Computed values

At the r²SCAN on HSE06 geometries level, Mn on Ga's site next to P on N's site in wurtzite GaN (space group P63mc) (charge 0, spin 2, about C3v symmetry, nucleus: N with 4 Ga at 1.98 to 2.01 Å, 2.65 Å from the atom with the most spin) (remark: in a test radical the isotropic part was over 25% off the all-electron value) shows an a$_{iso}$(¹⁴N) of 1.06 MHz and a dipolar hyperfine coupling T of ¹⁴N (A∥ = A$_{iso}$ + 2T) of 0.21 MHz. At the DD-PBE0 on HSE06 geometries level, Pd on Al's site in wurtzite AlN (space group P63mc) (charge -2, spin 1/2, about Cs symmetry, nucleus: N with 4 Al at 1.89 to 1.91 Å, 3.15 Å from the atom with the most spin) shows an a$_{iso}$(¹⁴N) of 8.12 MHz, a dipolar hyperfine coupling T of ¹⁴N (A∥ = A$_{iso}$ + 2T) of 1.19 MHz, a ¹⁴N nuclear quadrupole coupling constant of -0.09 MHz and a Voronoi atomic spin population ρ of 0.025 electrons. According to r²SCAN on HSE06 geometries, a Bi$_{Si}$ center in sinoite (disilicon dinitride oxide) (charge 0, spin 1/2, about C1 symmetry, nucleus: N with 2 Si at 1.70 to 1.71 Å and 1 Bi at 2.10 Å, 3.35 Å from the atom with the most spin) (remark: in a test radical the isotropic part was over 25% off the all-electron value) has an a$_{iso}$(¹⁴N) of 20.6 MHz and a dipolar hyperfine coupling T of ¹⁴N (A∥ = A$_{iso}$ + 2T) of 4.86 MHz. According to r²SCAN on HSE06 geometries, a nearest-neighbor S$_{C}$–N$_{C}$ pair in diamond (carbon) (charge 0, spin 1/2, about Cs symmetry, nucleus: N with 3 C at 1.44 to 1.45 Å, part of the defect, 2.13 Å from the atom with the most spin) (remark: this charge is never the stable one; in a test radical the isotropic part was over 25% off the all-electron value) has an a$_{iso}$(¹⁴N) of 0.91 MHz and a dipolar hyperfine coupling T of ¹⁴N (A∥ = A$_{iso}$ + 2T) of 0.54 MHz. According to DD-PBE0 on HSE06 geometries, N on O's site next to Ti on In's site in bixbyite In2O3 (space group Ia-3) (charge +3, spin 1/2, on the In site with 6 O at a mean 2.19 Å, about C1 symmetry, nucleus: N with 1 O at 1.34 Å, 1 Ti at 1.97 Å and 1 In at 2.52 Å, part of the defect and with the most spin) has an a$_{iso}$(¹⁴N) of 21.2 MHz, a dipolar hyperfine coupling T of ¹⁴N (A∥ = A$_{iso}$ + 2T) of 32.2 MHz, a ¹⁴N nuclear quadrupole coupling constant of -5.42 MHz and a Voronoi atomic spin population ρ of 0.647 electrons. At the DD-PBE0 on HSE06 geometries level, a nearest-neighbor V$_{B}$–C$_{B}$ pair in zinc-blende boron nitride (charge -1, spin 1/2, about Cs symmetry, nucleus: N with 3 B at 1.51 to 1.52 Å, with the most spin) shows an a$_{iso}$(¹⁴N) of 53.2 MHz, a dipolar hyperfine coupling T of ¹⁴N (A∥ = A$_{iso}$ + 2T) of 34.6 MHz, a ¹⁴N nuclear quadrupole coupling constant of 2.44 MHz and a Voronoi atomic spin population ρ of 0.647 electrons. At the PBEsol on HSE06 geometries level, O on N's site next to Si on N's site in beta-Si3N4 (space group P63/m) (charge -1, spin 1/2, on the N site with 3 Si at a mean 1.74 Å and the N site with 3 Si at a mean 1.74 Å, about C1 symmetry, nucleus: N with 3 Si at 1.72 to 1.78 Å, 1.78 Å from the atom with the most spin) shows an a$_{iso}$(¹⁴N) of 13.9 MHz, a dipolar hyperfine coupling T of ¹⁴N (A∥ = A$_{iso}$ + 2T) of 1.74 MHz, a ¹⁴N nuclear quadrupole coupling constant of -2.04 MHz and a Voronoi atomic spin population ρ of 0.041 electrons. According to hybrid DFT (HSE06), a nearest-neighbor N$_{O}$–Ca$_{Hf}$ pair in monoclinic hafnium oxide (charge 0, spin 1/2, on the O site with 3 Hf at a mean 2.08 Å, about C1 symmetry, nucleus: N with 1 O at 1.37 Å, 2 Hf at 2.28 to 2.40 Å and 1 Ca at 2.43 Å, part of the defect and with the most spin) has an a$_{iso}$(¹⁴N) of 27.5 MHz, a dipolar hyperfine coupling T of ¹⁴N (A∥ = A$_{iso}$ + 2T) of 36.8 MHz, a ¹⁴N nuclear quadrupole coupling constant of -6.56 MHz, an EFG asymmetry parameter η of 0.57, a Voronoi atomic spin population ρ of 0.717 electrons and a s contribution to the site's PAW-sphere spin magnetisation of 0.019 electrons.